When LiHfRhPb (space group F-43m, cubic) is calculated with PBEsol, the static dielectric constant ε0 is 30.